Computed values

- Na₃LiBr₄ [Pm3̄m]: PET-OMAD-S (machine-learned potential) (remark: doubtful: the cell and its end members may not have kept one structure) NaBr–LiBr mixing energy (Fm3̄m endmembers as reference) 21.51 meV atom⁻¹